Computed values

According to vdW-DF2, a (110) slab of L10 NiFe (5.3 Å thick) (remark: doubtful: it includes the strain energy of another functional's geometry) has a surface energy of 2.11 J/m^2.